First-principles data

- diffusion of the pair of substitutional Cu and a vacancy on Si sites along the Σ11 (113)[1-10] symmetric tilt grain boundary in fluorite CoSi2: RPBE (remark: not checked against measurements) E_segr vs the same defect in bulk CoSi2 (<0 = bound) -2.63 eV
- diffusion of the interstitial H along the coincidence interface of Si-terminated CoSi2(111) with bcc Ta(110), matched at 5:8 surface cells, rotated by 24.7°, Ta strained by 0.5% and -1.5%: GGA-PBEsol (remark: the same calculation in r2SCAN missed its lab check; an idealized interface; the defect probably lies lower away from the interface) E_segr vs the same defect in bulk CoSi2 (<0 = bound) -0.96 eV